Q: What does r²SCAN+rVV10 in VASP give for MoO2Cl2 adsorbed on bare Co(0001) (coverage 1.19 per nm², intact) (remark: this method missed its lab check; partly dissociated, with a bond stretched by over 18%; at best metastable, as a reacted form is lower in r2SCAN+rVV10)?
A: The adsorbate binding energy Eb (more negative = stronger binding) is -2.73 eV.

Q: What does r²SCAN+rVV10 give for ZnCl2 on clean β-Ga2O3(010) (coverage 0.73 per nm², intact) (remark: not checked against measurements; the surface is metastable, as it has a lower form; at best metastable, as a reacted form is lower in r2SCAN+rVV10)?
A: The adsorbate binding energy Eb (more negative = stronger binding) is -3.13 eV.